Formula, Space group, System, Functional, Remark, Seebeck coefficient at 600 K (doping 1e+18 per cm³) [μV/K], Seebeck coefficient at 600 K (doping 1e+19 per cm³) [μV/K], Seebeck coefficient at 600 K (doping 1e+20 per cm³) [μV/K], Seebeck coefficient at 600 K (doping 1e+21 per cm³) [μV/K]
2H-CaGe2, -, conduction-band electrons, r2SCAN + SOC, "The undoped crystal's own electrons and holes change the coefficient by 10 μV/K or more up to 10²¹ per cm³ at 300 K, up to 10²¹ at 600 K and up to 10²¹ at 900 K, and the second set's often at heavier doping and lower temperature too. Those values hang on the overlap, and on giving electrons and holes the same relaxation time. r2SCAN can close a real gap. HSE06 gives these bands no gap", -67, -67, -72, -68
C4H6ClLiN2, "Pca21, No. 29", conduction-band electrons, r2SCAN + SOC, "The electrons are so heavy that they may hop rather than move in bands, which the calculation assumes", -734, -536, -339, -153